Computed values

CHGNet 0.3.0 (machine-learned potential) predicts that V3GeS4O (P-6m2) has an elastic constant C44 of 47.28 GPa, a Poisson's ratio (Hill average) of 0.327, a longitudinal speed of sound in a polycrystal of 5.741 km/s, a transverse speed of sound in a polycrystal of 2.914 km/s and an elastic Debye temperature of 374.6 K.